1. MnRbTe₂ (I4̄m2, No. 119): HSE06 hybrid DFT calculated energy gap for one spin direction 2.88 eV
2. Os₂NiTlO₈ (P3̄, No. 147): HSE06 hybrid DFT calculated energy gap for one spin direction 4.03 eV
3. CaScB₂O₆ (R3̄, No. 148): HSE06 hybrid DFT calculated energy gap for one spin direction 7.38 eV
4. YNa₂Cs₃F₉ (P3̄m1, No. 164): HSE06 hybrid DFT calculated energy gap for one spin direction 9.35 eV